UAuSn (P63/mmc): calculated and measured properties

### Band gap
| source | value | notes |
|---|---|---|
| lab | 0 eV | CaIn2 type, metallic, no gap |
| PBEsol+SOC | 0.00 eV | calculated |
| DFT-LDA | 0.00 eV | calculated |
| r2SCAN meta-GGA | 0.00 eV | calculated |
| rVV10 | 0.00 eV | calculated |
| HSE06 hybrid DFT | 0.00 eV | calculated |
| BEEF-vdW | 0.00 eV | calculated |
| DFT (PBEsol) | 0.00 eV | calculated |

### Lattice constant c
| source | value | notes |
|---|---|---|
| lab | 7.208 Å | CaIn2 type |
| DFT (PBEsol) | 5.755 Å | calculated |

### Lattice constant a
| source | value | notes |
|---|---|---|
| lab | 4.717 Å | CaIn2 type |
| DFT (PBEsol) | 5.019 Å | calculated |